Simulation summary

| Compound | Space group | Theory | Remark | Result |
|---|---|---|---|---|
| Fe5Rh2Pt5 | C2/m | r2SCAN meta-GGA | - | magnetic moment 1.57 Bohr magnetons per atom |
| Ca3Cu2 | P4/mbm | r2SCAN meta-GGA | metallic, and in good metals electrons carry most of the heat | K/G 2.43; longitudinal elastic wave velocity (v$_l$) 4.09 km s⁻¹; shear wave velocity 2.11 km s⁻¹; average elastic wave velocity v$_m$ 2.36 km s⁻¹; Debye temperature T$_D$ 237 K; theoretical minimum κ$_L$ 0.52 W m-1 K-1 |